First-principles data

r2SCAN+rVV10 run on bare Pd(111) surface, surface Pd atom (bonded to 9 Pd, and to N of the adsorbate; 0.1 Å above the adsorbate-free surface's top heavy atom; one of 2 alike) beside the adsorbed product of the step SiMe3(NMe2) → SiMe3* + NMe2*, coverage 0.95 × 10¹⁴ cm⁻² (remark: the product may have lower forms) finished: Pd-Pd bond length (min) = 2.72 Å, longest Pd–Pd bond length = 2.88 Å, Pd–N bond length to the adsorbate = 2.09 Å